At the B3LYP level, TiGeSi4N8 [F-43m] shows a calculated E_gap of 4.8 eV.
At the HSE06 level, CdMgSe2 [P3m1] shows a calculated E_gap of 2.3 eV.